crystal; symmetry; system; method; remark; total spin moment per cell [μ_B]; maximum spin magnetic moment on a single atom [μ_B]
Yb2FeS4; I41/amd; Ag substituting for Fe, 1 in 4; HSE06 hybrid DFT; 4f moments left out; 13; 3.865
chalcopyrite CuBSe2; I-42d; Hf substituting for Cu, 1 in 8; DFT-LDA; -; 1.074; 0.554